Simulation summary

Sr3RhAmO6 (R-3c) was studied in r2SCAN, where its V/N equals 14.6 Å³ per atom.

Within r2SCAN, AuPd2V (Pmmm, #47) is found to have a V/N of 15.3 Å³ per atom.

Within r2SCAN+U, CoLa2NiO6 (P2_1/c, #14) is found to have a V/N of 11.5 Å³ per atom.

Within r2SCAN+rVV10, Fr2CaAt4 (I4/mmm) is found to have a V/N of 54.7 Å³ per atom.

Within r2SCAN+rVV10, La2PtSe (R-3m) is found to have a V/N of 28.2 Å³ per atom.

C11H12BrClN2O2 (P-1, #2) was studied in r2SCAN+rVV10, where its V/N equals 10.5 Å³ per atom.

Within r2SCAN, IrLiO6Pm2 (P2_1/c, #14) is found to have a V/N of 11.9 Å³ per atom.

MgNa6S4 (P6_3mc, #186) was studied in r2SCAN, where its V/N equals 22.1 Å³ per atom.